Simulation summary

Formula; System; Method; Remark; Result
Ru (hcp) sigma-7 (21-30)[0001] symmetric tilt boundary containing O; 0.61 nm² per solute atom; RPBE; "only its sign in r2SCAN was checked against measurements; the host has moments that may be an artifact"; free-surface minus interface segregation energy per solute atom (Rice-Wang, negative = embrittling), with the most stable site on either fracture surface -2.21 eV
boron at the Σ9 (221)[1-10] symmetric tilt grain boundary in bcc molybdenum; 0.89 nm² per solute atom; DFT-PBEsol; only its sign in r2SCAN was checked against measurements; free-surface minus interface segregation energy per solute atom (Rice-Wang, negative = embrittling), with the most stable site on either fracture surface 0.66 eV
substitutional Cl at the Ni site of the Σ5 (310)[001] symmetric tilt grain boundary in CsCl-type NiAl; 0.78 nm² per solute atom; DFT-PBEsol; not checked against measurements; free-surface minus interface segregation energy per solute atom (Rice-Wang, negative = embrittling), with the most stable site on either fracture surface -3.85 eV
Zr at the coincidence interface of Cu(111) with two sheets of graphene; one solute atom per 0.66 nm², matched at 12:13 surface cells, rotated by 16.1°, graphene strained by -1.5% and -1.5%; rev-vdW-DF2; "the same calculation in r2SCAN missed its lab check; an idealized interface, with no sites tried inside the graphene"; free-surface minus interface segregation energy per solute atom (Rice-Wang, negative = embrittling), with the solute on the Cu fracture surface 0.74 eV
Zr at the coincidence interface of Cu(111) with O-terminated α-quartz SiO2(0001); one solute atom per 0.66 nm², matched at 4:1 surface cells, rotated by 0°, SiO2 strained by 2.8% and 2.8%; DFT (r2SCAN); "this method missed its lab check; an idealized interface, with no sites tried inside the SiO2; the fracture surfaces are metastable; the conductor would break within itself first; the bare oxygen-rich face may have a lower form"; "free-surface minus interface segregation energy per solute atom (Rice-Wang, negative = embrittling), with the solute on the Cu fracture surface 3.65 eV; solute-induced change in work of separation, with the solute on the Cu side after fracture 0.88 J/m2"
P substituting for Cu at the (101)[010] symmetric tilt grain boundary in θ-CuAl2; one solute atom per 0.92 nm²; DFT-PBEsol; "not checked against measurements; a lower structure of the clean boundary exists"; free-surface minus interface segregation energy per solute atom (Rice-Wang, negative = embrittling), with the most stable site on either fracture surface -1.02 eV
Ga at the Σ7 (321)[-111] symmetric tilt grain boundary in fcc Al; one solute atom per 1.19 nm²; DFT (r2SCAN); only its sign was checked against measurements; "free-surface minus interface segregation energy per solute atom (Rice-Wang, negative = embrittling), with the most stable site on either fracture surface -0.26 eV; change in the Griffith work of interfacial separation due to the solute (most stable site on either fracture surface) -0.03 J/m2"
Ga impurity at the Σ5 (310)[001] symmetric tilt grain boundary in face-centered cubic Ag; 1.07 nm² per solute atom; DFT-PBEsol; only its sign in r2SCAN was checked against measurements; free-surface minus interface segregation energy per solute atom (Rice-Wang, negative = embrittling), with the solute at its as-cleaved surface site 0.07 eV
S substituting for Si at the metastable form of the coincidence interface of C54 TiSi2(001) with N-terminated wurtzite AlN(000-1); one solute atom in 0.79 nm², cells matched 4:9 at the surfaces, in-plane twist 0.1°, AlN strains 2.5% and 1.9%, abc setting ordered shortest to longest; DFT (r2SCAN); "this method missed its lab check; an idealized interface, with no sites tried inside the AlN; the clean interface may be only metastable; the conductor would break within itself first"; "Rice-Wang strengthening energy per solute atom (positive = strengthening, negative = embrittling), solute remaining on the TiSi2 surface -1.73 eV; change in ideal work of separation per unit area on solute segregation, solute remaining on the TiSi2 surface -0.35 J/m2"
N at the Rh(111)/N-terminated TiN(111) coincidence interface; one impurity atom per 1.00 nm², near-coincidence match of 16:13 surface cells, in-plane rotation 13.9°, misfit accommodated by straining TiN -0.4% and -0.4%; RPBE; "the same calculation in r2SCAN missed its lab check; an idealized interface, with no sites tried inside the TiN"; Rice-Wang strengthening energy per solute atom (positive = strengthening, negative = embrittling), solute remaining on the TiN surface -1.08 eV
Th at the coincidence interface of Ir(111) with Si-terminated 3C-SiC(111); one solute atom per 0.77 nm², matched at 4:3 surface cells, rotated by 30°, SiC strained by 1.9% and 1.9%; DFT-PBEsol; "the same calculation in r2SCAN missed its lab check; an idealized interface, with no sites tried inside the SiC; the conductor would break within itself first"; free-surface minus interface segregation energy per solute atom (Rice-Wang, negative = embrittling), with the solute on the Ir fracture surface -2.43 eV
hydrogen at the Σ3 (112)[1-10] symmetric tilt grain boundary in fcc rhodium; 0.71 nm² per solute atom; DFT (r2SCAN); only its sign was checked against measurements; "free-surface minus interface segregation energy per solute atom (Rice-Wang, negative = embrittling), with the most stable site on either fracture surface -0.62 eV; change in the Griffith work of interfacial separation due to the solute (most stable site on either fracture surface) -0.14 J/m2"
Pd-doped Σ11 (113)[1-10] symmetric tilt grain boundary in fcc Cu; 0.85 nm² per solute atom; RPBE; only its sign in r2SCAN was checked against measurements; free-surface minus interface segregation energy per solute atom (Rice-Wang, negative = embrittling), with the most stable site on either fracture surface 0.03 eV
manganese at the coincidence-lattice interface of copper (111) with the (0001) face of β-phase Si3N4; one impurity atom per 0.50 nm², near-coincidence match of 9:1 surface cells, in-plane rotation 0°, misfit accommodated by straining Si3N4 -0.3% and -0.3%; RPBE; "the same calculation in r2SCAN missed its lab check; an idealized interface, with no sites tried inside the Si3N4; the conductor would break within itself first; the fracture surfaces are metastable; includes a transfer of charge that parted faces wouldn't have"; Rice-Wang strengthening energy per solute atom (positive = strengthening, negative = embrittling), solute remaining on the Si3N4 surface -0.12 eV
interstitial carbon at the Σ = 11 (113)[1-10] symmetrical tilt grain boundary in fluorite-type CoSi2; 0.94 nm² per solute atom; DFT-PBEsol; "not checked against measurements; the fracture surfaces are metastable"; free-surface minus interface segregation energy per solute atom (Rice-Wang, negative = embrittling), with the most stable site on either fracture surface -0.56 eV
Mo at the coincidence-site interface formed by Ru(0001) and 3C-SiC(111) with Si termination; one impurity atom per 0.76 nm², near-coincidence match of 4:3 surface cells, in-plane rotation 30°, misfit accommodated by straining SiC 1.4% and 1.4%; RPBE; "the same calculation in r2SCAN missed its lab check; an idealized interface, with no sites tried inside the SiC; includes a transfer of charge that parted faces wouldn't have"; Rice-Wang strengthening energy per solute atom (positive = strengthening, negative = embrittling), solute remaining on the SiC surface 1.68 eV
Si at the coherent interface of Rh(111) with Ru(0001); one solute atom per 0.75 nm², matched at 1:1 surface cells, rotated by 0°, Ru strained by -0.6% and -0.6%; DFT (r2SCAN); "this method missed its lab check; an idealized interface, with no sites tried inside the Ru; the host has moments that may be an artifact; the conductor would break within itself first"; "free-surface minus interface segregation energy per solute atom (Rice-Wang, negative = embrittling), with the solute on the Rh fracture surface -0.60 eV; solute-induced change in work of separation, with the solute on the Rh side after fracture -0.13 J/m2"
copper segregated at the Ru(0001)∥N-terminated wz-AlN(000-1) coincidence interface; one impurity atom per 0.76 nm², near-coincidence match of 4:3 surface cells, in-plane rotation 30°, misfit accommodated by straining AlN 0.5% and 0.5%; DFT-PBEsol; "the same calculation in r2SCAN missed its lab check; an idealized interface, with no sites tried inside the AlN; includes a transfer of charge that parted faces wouldn't have"; Rice-Wang strengthening energy per solute atom (positive = strengthening, negative = embrittling), solute remaining on the AlN surface -0.76 eV
tungsten segregated at the Mo(110)∥N-terminated wz-AlN(000-1) coincidence interface; one impurity atom per 0.84 nm², near-coincidence match of 6:5 surface cells, in-plane rotation 19.5°, misfit accommodated by straining AlN 1.4% and -0.6%; DFT-PBEsol; "the same calculation in r2SCAN missed its lab check; an idealized interface, with no sites tried inside the AlN"; free-surface minus interface segregation energy per solute atom (Rice-Wang, negative = embrittling), with the solute on the Mo fracture surface 0.01 eV
Co at the Ru(0001)/β-Si3N4(0001) coincidence interface; one impurity atom per 1.58 nm², near-coincidence match of 25:3 surface cells, in-plane rotation 30°, misfit accommodated by straining Si3N4 2.6% and 2.6%; DFT (r2SCAN); "this method missed its lab check; an idealized interface, with no sites tried inside the Si3N4"; "free-surface minus interface segregation energy per solute atom (Rice-Wang, negative = embrittling), with the solute on the Ru fracture surface 0.18 eV; solute-induced change in work of separation, with the solute on the Ru side after fracture 0.02 J/m2"
sulfur atom replacing rhodium at the Σ3 [1-10](111) symmetric tilt grain boundary in RhAl of CsCl type; 0.61 nm² per solute atom; RPBE; "not checked against measurements; a lower, rearranged form isn't counted; the fracture surfaces are metastable"; free-surface minus interface segregation energy per solute atom (Rice-Wang, negative = embrittling), with the most stable site on either fracture surface -2.82 eV
W at the Ru/TiN coincidence phase boundary, (0001) plane of Ru against the Ti-terminated (111) plane of TiN; one impurity atom per 1.01 nm², near-coincidence match of 16:13 surface cells, in-plane rotation 13.9°, misfit accommodated by straining TiN 0.3% and 0.3%; RPBE; "the same calculation in r2SCAN missed its lab check; an idealized interface, with no sites tried inside the TiN; the conductor would break within itself first"; free-surface minus interface segregation energy per solute atom (Rice-Wang, negative = embrittling), with the solute on the Ru fracture surface -0.30 eV
H at the Mo/TaN coincidence phase boundary, (110) plane of Mo against the N-terminated (0001) plane of WC-type TaN; one impurity atom per 1.05 nm², near-coincidence match of 15:14 surface cells, in-plane rotation 0.4°, misfit accommodated by straining TaN 1.4% and -0.7%; RPBE; "the same calculation in r2SCAN missed its lab check; an idealized interface, with no sites tried inside the TaN; the fracture surfaces are metastable"; Rice-Wang strengthening energy per solute atom (positive = strengthening, negative = embrittling), solute remaining on the TaN surface -0.99 eV
C interstitial at the (111) twin boundary in MnP-type NiSi; 1.14 nm² per solute atom; RPBE; "not checked against measurements; the cut leaves faces that lie above the crystal's plain ones"; free-surface minus interface segregation energy per solute atom (Rice-Wang, negative = embrittling), with the solute at its as-cleaved surface site 0.60 eV
S substituting for Ru at the metastable form of the coincidence interface of RuAl(110) with O-terminated α-quartz SiO2(0001); one solute atom per 1.26 nm², matched at 10:6 surface cells, rotated by 0°, SiO2 strained by 1.1% and -1%; DFT-PBEsol; "the same calculation in r2SCAN missed its lab check; an idealized interface, with no sites tried inside the SiO2; the partner has distorted; the clean interface may be only metastable; a lower, rearranged form isn't counted; the interface was relaxed in a higher electronic state; the conductor would break within itself first; the fracture surfaces are metastable; the bare oxygen-rich face may have a lower form"; Rice-Wang strengthening energy per solute atom (positive = strengthening, negative = embrittling), solute remaining on the RuAl surface -0.17 eV
interfacial S in the Cu(111)/N-TiN(111) coincidence interface (N-terminated TiN); one impurity atom per 0.66 nm², near-coincidence match of 4:3 surface cells, in-plane rotation 30°, misfit accommodated by straining TiN -2.4% and -2.4%; DFT (r2SCAN); "this method missed its lab check; an idealized interface, with no sites tried inside the TiN"; "free-surface minus interface segregation energy per solute atom (Rice-Wang, negative = embrittling), with the solute on the Cu fracture surface -2.14 eV; solute-induced change in work of separation, with the solute on the Cu side after fracture -0.52 J/m2"
interfacial H in the Ir(111)/Ti-TiN(111) coincidence interface (Ti-terminated TiN); one impurity atom per 1.02 nm², near-coincidence match of 16:13 surface cells, in-plane rotation 13.9°, misfit accommodated by straining TiN 0.8% and 0.8%; DFT (r2SCAN); "this method missed its lab check; an idealized interface, with no sites tried inside the TiN; the conductor would break within itself first"; "Rice-Wang strengthening energy per solute atom (positive = strengthening, negative = embrittling), solute remaining on the TiN surface -1.61 eV; change in ideal work of separation per unit area on solute segregation, solute remaining on the TiN surface -0.25 J/m2"
Cu replacing W at the coincidence heterointerface of the tetragonal polymorph of WSi2, (110) face, and the Ti-terminated (111) face of TiN; one impurity atom per 0.71 nm², near-coincidence match of 4:9 surface cells, in-plane rotation 0.2°, misfit accommodated by straining TiN 1.2% and 0.4%; DFT-PBEsol; "the same calculation in r2SCAN missed its lab check; an idealized interface, with no sites tried inside the TiN; the conductor would break within itself first"; Rice-Wang strengthening energy per solute atom (positive = strengthening, negative = embrittling), solute remaining on the WSi2 surface -0.80 eV
S at the Cu/TaN coincidence phase boundary, (111) plane of Cu against the N-terminated (0001) plane of WC-type TaN; one impurity atom per 0.66 nm², near-coincidence match of 4:3 surface cells, in-plane rotation 30°, misfit accommodated by straining TaN -0.6% and -0.6%; DFT (r2SCAN); "this method missed its lab check; an idealized interface, with no sites tried inside the TaN; the fracture surfaces are metastable; the host has moments that may be an artifact"; "Rice-Wang strengthening energy per solute atom (positive = strengthening, negative = embrittling), solute remaining on the TaN surface -2.10 eV; change in ideal work of separation per unit area on solute segregation, solute remaining on the TaN surface -0.51 J/m2"
substitutional Cu at the Al site of the Σ5 (310)[001] symmetric tilt grain boundary in CsCl-type RuAl; 0.84 nm² per solute atom; DFT (r2SCAN); not checked against measurements; "free-surface minus interface segregation energy per solute atom (Rice-Wang, negative = embrittling), with the most stable site on either fracture surface 0.17 eV; change in the Griffith work of interfacial separation due to the solute (most stable site on either fracture surface) 0.03 J/m2; surface segregation energy from a substitutional site in bulk RuAl, solute at its most stable site on either fracture surface (negative if bound) -0.66 eV"
phosphorus substituted for silicon at the (103)[010] symmetrical tilt grain boundary in C11b-structured MoSi2; 0.99 nm² per solute atom; RPBE; not checked against measurements; free-surface minus interface segregation energy per solute atom (Rice-Wang, negative = embrittling), with the most stable site on either fracture surface -0.87 eV
S substituting for Al at the coincidence interface of Al3Sc(111) with Ti-terminated TiN(111); one solute atom per 0.87 nm², matched at 1:4 surface cells, rotated by 0°, TiN strained by -3.4% and -3.4%; DFT-PBEsol; "the same calculation in r2SCAN missed its lab check; an idealized interface, with no sites tried inside the TiN; the conductor would break within itself first"; Rice-Wang strengthening energy per solute atom (positive = strengthening, negative = embrittling), solute remaining on the TiN surface -1.88 eV